Simulation summary

Compound  Symmetry  System  Method  Remark  E_form [eV atom⁻¹]
Al3PAsSb  Imm2  -  PET-MAD-S 1.6+D3(BJ) (machine-learned potential)  -  -0.46
gamma-CuTi-type ZrAg  -  -  DFT (PBEsol)  -  -0.16
monoclinic Pb5ZnS4Se2  C2/m  -  SevenNet-l3i5 (machine-learned potential)  -  -0.51
hexagonal ZnIn2SiO6  P-6m2  -  r2SCAN meta-GGA  -  -1.91
trigonal PbSnCS  P3m1  -  rev-vdW-DF2  -  0.44
cubic LiPbBi  F-43m  -  DFT (PBEsol)  -  -0.12
hexagonal CoCuGa6  P-6m2  -  DFT-LDA  doubtful: it includes the strain energy of another functional's geometry  -0.04
Be3Al  P-6m2  -  r2SCAN meta-GGA  doubtful: it relaxed to a cell whose proportions differ from the given one's by over 8%  0.35
pyrochlore Y2Mn2O7  -  spins ferromagnetic  r2SCAN meta-GGA  doubtful: it includes the strain energy of another functional's geometry  -2.98
Ge2BiAsTe5  P3m1  -  PET-OMat-S (machine-learned potential)  doubtful: it includes the strain energy of another functional's geometry  -0.10
rhombohedral ordered AlSe0.5S0.5  R3m  -  SevenNet-l3i5+D3(BJ) (machine-learned potential)  -  -0.78
hexagonal NbMo3Se8  P-6m2  -  PET-OMat-S (machine-learned potential)  doubtful: it includes the strain energy of another functional's geometry  -0.69
Cr2CGe MAX phase  P63/mmc  -  rVV10  doubtful: it includes the strain energy of another functional's geometry  -0.02
ZrSiC2  P63mc  -  optB88-vdW  doubtful: it includes the strain energy of another functional's geometry  -0.09
orthorhombic Mg10AlAs  Amm2  -  MS2  doubtful: it includes the strain energy of another functional's geometry  -0.03
K5NaSe3  P-62m  -  PET-OMAD-S (machine-learned potential)  -  -0.92